First-principles data

Formula	Space group	Functional	Remark	Result
BeCu2ZrS4	I-42m	r²SCAN	-	density 4.021 g/cm^3; mean nearest-neighbour distance 2.207 Å; lattice constant a 5.366 Å; unit-cell parameter c 10.20 Å; mean distance d_avg of the 4 nearest atoms from the Zr site 2.443 Å
MnAu3	Pm-3m	SCAN+rVV10	not the ground state	E_form -0.2 eV/atom
GeSiO4	F-43m	PBEsol	-	lowest q = 0 optical phonon frequency ν_opt (minus sign if imaginary) -126.3 cm-1
SrOs2O6	P63/mcm	MACE-MPA-0 (machine-learned potential)	-	second-order elastic constant C44 19.42 GPa; Poisson's ratio from the Hill-averaged bulk and shear moduli 0.342; v_L (polycrystal) 4.185 km/s; isotropic aggregate V_S 2.050 km/s; Debye characteristic temperature from elastic data 278.8 K